Computed values

GaAl3N2P2 [P3m1], -1.5% isotropic strain within the (11-20) plane
functional: OFR2
strain energy Es: 5.317 meV/atom
avg. in-plane stress (+ = tension): -3.576 GPa

PbZnTe2 [P3m1]
functional: MS2
remark: doubtful: it includes the strain energy of another functional's geometry
formation enthalpy: -0.2 eV atom⁻¹

Ti3HfC4 [Cmmm]
functional: r2SCAN meta-GGA
formation enthalpy: -1.0 eV atom⁻¹

Sr4MgTe5 [I4/mmm]
functional: HSE06 hybrid DFT
mean atomic volume: 36 Å³/atom